Task: estimate the scalar-relativistic r²SCAN result for the isolated neutral Os–Hg diatomic system (lowest electronic state found, classical scattering by the repulsive part of the potential, Hg striking Os at rest, by laboratory energy) (remark: not checked against measurements).
Answer: nuclear stopping cross section (at 205 eV) 596 eV Å², nuclear stopping cross section (at 616 eV) 1180 eV Å², nuclear stopping cross section (at 2054 eV) 2350 eV Å² and nuclear stopping cross section (at 6163 eV) 4120 eV Å²